Calculations on CrV₂Ge (space group P4₂/mmc) with r²SCAN yield a G of 110 GPa, a tensile modulus of 268 GPa, a Poisson's ratio ν of 0.22, a theoretical density of 7.26 g/cm³, a hydrostatic bulk modulus of 158 GPa and a universal elastic anisotropy index of 0.12. Calculations on Ag₄Sc₂YSi₄ (space group Immm) with r²SCAN yield a bulk elastic modulus of 109 GPa. With r²SCAN, we obtain for In₅AuY (space group P4/mmm) a ΔEf of -0.4 eV atom⁻¹. Calculations on TaSnCsS₅ (space group P1̄) with r²SCAN+rVV10 yield a volume of 28 Å³/atom. Calculations on NpSeF (space group P6̄m2) with r²SCAN yield an electron mass m* in the basal (ab) plane of 0.55 m₀ and a me*[001] of 0.24 m₀. Calculations on MnCaB₂O₅ (space group P2₁/c) with r²SCAN+U yield a mean Bader charge on calcium atoms of 1.65 e, a mean Bader charge on manganese atoms of 1.57 e, a mean Bader charge on boron atoms of 2.41 e and a mean Bader charge on oxygen atoms of -1.61 e. Calculations on SnAg₄Ca₅ (space group P4/mmm) with r²SCAN yield a bandwidth of hyperbolic dispersion of 0.00 eV and an interband ε2 averaged over 800–2500 nm of 18. With r²SCAN, we obtain for SrTa4S8 (space group C2/m) an average atomic basin volume of strontium from Bader analysis of 21.0 Å^3, an average atomic basin volume of tantalum from Bader analysis of 12.7 Å^3 and an average atomic basin volume of sulfur from Bader analysis of 27.5 Å^3. Calculations on C₁₈H₂₀N₂O₆S₂ (space group C2) with HSE yield a computed band gap of 4.2 eV. Calculations on NpSr₅N₅ (space group C2) with r²SCAN yield a NN Np–N separation of 2.17 Å and a NN Sr–N separation of 2.55 Å. Calculations on C₁₂H₁₂BrP (space group C2/m) with r²SCAN+rVV10 yield a NN C–H separation of 1.08 Å, a smallest carbon–carbon separation d_min of 1.39 Å, a NN H–P separation of 1.41 Å and a NN H–Br separation of 2.50 Å. Calculations on Cu₃Pt₄Ni₂ (space group C2/m) with r²SCAN yield a ΔEf of -0.1 eV atom⁻¹. With r²SCAN, we obtain for EuCu5Al7 (space group Imm2) a NN Cu–Al separation of 2.50 Å, a smallest copper–copper separation d_min of 2.52 Å, a smallest aluminum–aluminum separation d_min of 2.64 Å and a NN Eu–Al separation of 3.00 Å. Calculations on Hf3NiPd3As4 (space group Pm) with r²SCAN yield a number of electrons in occupied 5d states per Hf atom of 3.0, a centre of gravity of the occupied Hf 5d states with respect to the Fermi energy of -3.35 eV, a number of electrons in occupied 3d states per Ni atom of 8.9, a centre of gravity of the occupied Ni 3d states with respect to the Fermi energy of -2.20 eV, a number of electrons in occupied 4d states per Pd atom of 9.2 and a centre of gravity of the occupied Pd 4d states with respect to the Fermi energy of -3.98 eV. With r²SCAN, we obtain for HfTa5Nb6 (space group Immm) an absorptive part of the interband relative permittivity at 0.5 eV of 95, an absorptive part of the interband relative permittivity at 0.75 eV of 29, an absorptive part of the interband relative permittivity at 1 eV of 17, an absorptive part of the interband relative permittivity at 1.25 eV of 14, an absorptive part of the interband relative permittivity at 1.5 eV of 12 and an absorptive part of the interband relative permittivity at 2 eV of 8.9. Calculations on Zr2Ir5Ga (space group Pbam) with r²SCAN yield a λ at the reflectance dip of 660 nm and a dip reflectivity R_dip of 50 %.